Computed values

Pd₂AsSe (space group P2₁/c) | r2SCAN+rVV10, from the Fermi surface | mean plasma frequency 2.94 eV